Calculated properties

crystal & system & theory & remark & result \\
\hline
monolayer H-WTe₂ on a monolayer of polar Ga₂S₃ isostructural with α-In₂Se₃ & 1×1 on 1×1 cells, the polar layer strained to fit, the polar layer's dipole towards H-WTe2, which lies on its fourfold side & rev-vdW-DF2 & not checked against measurements & E_v vs. top-surface vacuum level -4.924 eV; E_CBM w.r.t. the vacuum above the top surface -3.781 eV \\
a bilayer of HfSSe (S-Hf-Se from the bottom) on HfS2 in AbC AcB stacking & sites lettered from the bottom, anions in capitals, strained to a common lattice & rev-vdW-DF2 with spin-orbit coupling & not checked against measurements & VBM at Γ relative to the vacuum level above -5.687 eV; layer 1 contribution to the VBM (layers counted from the bottom) 0.00 %; layer 2 contribution to the VBM (layers counted from the bottom) 100 %; CBM at M vs. vacuum (top surface) -5.279 eV; layer 1 contribution to the CBM (layers counted from the bottom) 78 %; layer 2 contribution to the CBM (layers counted from the bottom) 22 % \\
a bilayer of GaSe-type GaInSe2 (Se-In-Ga-Se from the bottom) on SnSe2 in AbC AbbA stacking & sites lettered from the bottom, anions in capitals, strained to a common lattice & rev-vdW-DF2 & not checked against measurements & E_v vs. top-surface vacuum level -5.786 eV; E_CBM w.r.t. the vacuum above the top surface -5.192 eV \\
In₂SeTe bilayer of GaSe-type layers in AbbA BccB stacking, the lower layer Te-In-In-Se and the upper Se-In-In-Te from the bottom & stacking notation starts at the bottom, capitals mark anions & optB86b-vdW & not checked against measurements & E_v vs. top-surface vacuum level -5.348 eV; E_CBM w.r.t. the vacuum above the top surface -4.523 eV \\
bilayer of PtSSe (S-Pt-Se from the bottom) on PtSSe (Se-Pt-S from the bottom) in AcB CaB stacking & stacking notation starts at the bottom, capitals mark anions & rev-vdW-DF2 with spin-orbit coupling & not checked against measurements & VBM relative to the vacuum level above (at 0.25 of the way from Γ to K) -5.156 eV; layer 1 contribution to the VBM (layers counted from the bottom) 45 %; layer 2 contribution to the VBM (layers counted from the bottom) 55 %; conduction band minimum (CBM) relative to the top-side vacuum level, at 0.50 of the way from Γ to M -4.577 eV; layer 1 contribution to the CBM (layers counted from the bottom) 64 %; layer 2 contribution to the CBM (layers counted from the bottom) 36 % \\
WSe₂ multilayer (6 layers, AbA/BcB/AbA/BcB/CaC/BcB stacking, bottom to top) & stacking notation starts at the bottom, capitals mark anions & rev-vdW-DF2 & not checked against measurements & E_v vs. top-surface vacuum level -5.072 eV; E_CBM w.r.t. the vacuum above the top surface -4.049 eV \\
CuInP₂Se₆ monolayer with the CuInP₂S₆ prototype structure & biaxially strained by -1%, optimized starting from a polar structure, up-polarized & r²SCAN & not checked against measurements & E_v vs. top-surface vacuum level -5.548 eV; E_CBM w.r.t. the vacuum above the top surface -4.083 eV \\
5-layer stack of InSe in AbbA CaaC BccB CaaC AbbA stacking & stacking notation starts at the bottom, capitals mark anions & r2SCAN+rVV10 & not checked against measurements & VBM relative to the vacuum level above (at 0.07 of the way from Γ to K) -5.670 eV; layer 1 contribution to the VBM (layers counted from the bottom) 10 %; layer 2 contribution to the VBM (layers counted from the bottom) 24 %; layer 3 contribution to the VBM (layers counted from the bottom) 32 %; layer 4 contribution to the VBM (layers counted from the bottom) 24 %; layer 5 contribution to the VBM (layers counted from the bottom) 10 % \\
bilayer of WSiGeN4 (N-Si-N-W-N-Ge-N from the bottom) on WSiGeN4 (N-Ge-N-W-N-Si-N from the bottom) in AbBcBbA BcCaCcB stacking & stacking notation starts at the bottom, capitals mark anions & rev-vdW-DF2 with spin-orbit coupling & not checked against measurements & VBM relative to the vacuum level above (at 0.03 of the way from Γ to K) -5.559 eV; layer 1 contribution to the VBM (layers counted from the bottom) 95 %; layer 2 contribution to the VBM (layers counted from the bottom) 5 %; E_C(K) − E_vac,top -4.088 eV; layer 1 contribution to the CBM (layers counted from the bottom) 0.00 %; layer 2 contribution to the CBM (layers counted from the bottom) 100 % \\
bilayer of SnSSe (Se-Sn-S from the bottom) on HfSe₂ in AbC AcB stacking & stacking listed bottom to top, anions in uppercase, layers strained to a common in-plane lattice constant & rev-vdW-DF2 with spin-orbit coupling & not checked against measurements & VBM at Γ relative to the vacuum level above -5.822 eV; layer 1 contribution to the VBM (layers counted from the bottom) 98 %; layer 2 contribution to the VBM (layers counted from the bottom) 2 %; CBM at M vs. vacuum (top surface) -5.641 eV; layer 1 contribution to the CBM (layers counted from the bottom) 4 %; layer 2 contribution to the CBM (layers counted from the bottom) 96 % \\
α-In₂Se₃-like monolayer Ga₂O₃ & relaxed starting from the polar arrangement, bottom metal 4-fold, top metal 6-fold coordinated & HSE06 on r2SCAN+rVV10 geometries & not checked against measurements & valence band edge E_v(K) relative to the vacuum above the top surface -9.841 eV; conduction band edge at Γ with respect to the vacuum level above the slab -6.861 eV \\
a bilayer of GaSe-type Ga2SSe (Se-Ga-Ga-S from the bottom) on SnS2 in AbC BaaB stacking & sites lettered from the bottom, anions in capitals, strained to a common lattice & optB86b-vdW & not checked against measurements & E_v vs. top-surface vacuum level -6.235 eV; E_CBM w.r.t. the vacuum above the top surface -5.649 eV \\